First-principles data

Task: estimate the HISS result for Rb2SiGeH6 [Pm].
Answer: calculated E$_{gap}$ 3.24 eV

Task: estimate the HSE06 hybrid DFT result for potassium zirconium fluoride [P-31m].
Answer: calculated E$_{gap}$ 9.23 eV

Task: estimate the HSE06 hybrid DFT result for SnCuPd$_2$ [I4/mmm] ((010) biaxial strain, ε = -4.5%).
Answer: calculated E$_{gap}$ 0.00 eV

Task: estimate the HSE06 hybrid DFT result for Sr4BiTe2Br [I4/mmm].
Answer: calculated E$_{gap}$ 1.65 eV

Q: What does DFT-LDA give for silver(I) sulfide [P2$_1$2$_1$2$_1$] (fixed Ag$_2$Se cell)?
A: The calculated E$_{gap}$ is 0.00 eV.
In the lab, unstrained Ag2S (P21/c) shows a band gap of 1.1 eV (approximate).

Task: estimate the DD-RSH-CAM result for barium hexafluoropalladate(IV) [Fm-3m].
Answer: calculated E$_{gap}$ 9.09 eV

Q: What does evGW0@PBEsol give for SrTa2O6 [P-31m]?
A: The calculated E$_{gap}$ is 6.64 eV.
In the lab, SrTa2O6 (orthorhombic, Pnma) shows a band gap of 4.4 eV.

Q: What does HSE06 hybrid DFT give for NaKCsH$_2$F [I4mm]?
A: The calculated E$_{gap}$ is 3.03 eV.